PBE+D3 gives CdZn4SSe4 (space group #44) (remark: doubtful: it includes the strain energy of another functional's geometry) a formation energy from the elements of -0.64 eV/atom.
r²SCAN predicts that the point defect H_i (q = 0) in Re2C (rhenium carbide) (space group #194) (24 atoms/cell) has a max. displacement of host atoms of 0.025 angstrom.
GGA-PBE predicts that the (010) surface of SnSiO4 (space group Cmmm) (9.8 Å film) has a surface formation energy of 1.13 J/m2.
GGA-PBE predicts that a (10-10)-oriented hexagonal Pd2Ge surface (space group #189) (17.4 Å slab) (remark: doubtful: it includes the strain energy of another functional's geometry) has a surface formation energy of 1.28 J/m2.
As measured, SiC (cubic, F-43m) has a smallest direct gap of 6.0 eV (300 K). HSE gives SiC (space group P-6m2) a theoretical smallest valence-to-conduction band gap at the same k-point of 2.683 eV.
PET-MAD-S 1.6 (machine-learned potential) predicts that the point defect v_Ga (q = 0) in CuGaAl intermetallic (space group #216) (24-atom supercell, referenced to the pure elements) has a ΔEf of 1.92 eV.
GGA-PBEsol predicts that a slab cut parallel to the (110) plane of ordered CoGa0.5Al0.5 (approximately 8 Å thick) has a theoretical bandgap energy of 0.00 eV.
GGA-PBE gives Ga5AlSbP5 (space group #8) a formation energy from the elements of -0.37 eV/atom.